First-principles data

| Formula | Space group | System | Method | Result |
|---|---|---|---|---|
| TaSe2H | R3m, No. 160 | 2D form, 1 layer | DFT-LDA | electron affinity 3.9 eV |
| In2GaPSb2 | P3m1, No. 156 | V(Sb)^0 (next to 3 Ga and 1 In), 24-atom cell, from the pure elements | GGA-PBEsol | formation energy 2.5 eV |